Al2Cu2Te3S in No. 5 was studied in HSE, where its K_HSE06 equals 57.6 GPa, its shear modulus (HSE06) equals 28 GPa and its HSE06 Young's modulus equals 72 GPa. CuLiPO4 in No. 82 was studied in HSE, where its K_HSE06 equals 69 GPa, its shear modulus (HSE06) equals 33 GPa and its HSE06 Young's modulus equals 85 GPa.